Computed values

## Ru2ZnB in Cmcm
r2SCAN results
real relative permittivity (n² − k²) at 633 nm: 7.3
Im(ε) at 633 nm: 22

## SrAg3Cd2 in P6/mmm
r2SCAN results
real relative permittivity (n² − k²) at 633 nm: -14
Im(ε) at 633 nm: 6.8

## SrPd5Au7 in Imm2
r2SCAN results
real relative permittivity (n² − k²) at 633 nm: -5.0
Im(ε) at 633 nm: 14

## La3Ni3Sn in P63/m
r2SCAN results
real relative permittivity (n² − k²) at 633 nm: -2.4
Im(ε) at 633 nm: 28

## Pd3InSn2 in Cmcm
r2SCAN results
real relative permittivity (n² − k²) at 633 nm: -8.3
Im(ε) at 633 nm: 8.5

## In2Nb3Se4S2 in P-6m2
r²SCAN+rVV10 results
real relative permittivity (n² − k²) at 633 nm: 13
Im(ε) at 633 nm: 9.2

## Sc8Ge3PTe4 in R-3m
r2SCAN results
real relative permittivity (n² − k²) at 633 nm: 4.9
Im(ε) at 633 nm: 15

## Ca2ZnGa in P4/mmm
r2SCAN results
real relative permittivity (n² − k²) at 633 nm: -6.0
Im(ε) at 633 nm: 9.3

## Cu2Au4Al in I4/mmm
r2SCAN results
real relative permittivity (n² − k²) at 633 nm: -11
Im(ε) at 633 nm: 9.8

## SmCu4Ag in F-43m
r2SCAN results
real relative permittivity (n² − k²) at 633 nm: -4.2
Im(ε) at 633 nm: 21

## TaNi15Ge4 in P4/mmm
r2SCAN results
real relative permittivity (n² − k²) at 633 nm: -12
Im(ε) at 633 nm: 28

## Hf4Zr3 in P63/m
r2SCAN results
real relative permittivity (n² − k²) at 633 nm: -0.24
Im(ε) at 633 nm: 29

## Pd12Cu3Ag in P4/mmm
r2SCAN results
real relative permittivity (n² − k²) at 633 nm: -13
Im(ε) at 633 nm: 18

## Pt2IrS6 in C2/m
r²SCAN+rVV10 results
real relative permittivity (n² − k²) at 633 nm: 12
Im(ε) at 633 nm: 8.5

## Ag2HgGeTe2S2 in Fmm2
r²SCAN+rVV10 results
real relative permittivity (n² − k²) at 633 nm: 10
Im(ε) at 633 nm: 7.0

## Y2Pt4In3Ge in P-4m2
r2SCAN results
real relative permittivity (n² − k²) at 633 nm: -7.2
Im(ε) at 633 nm: 17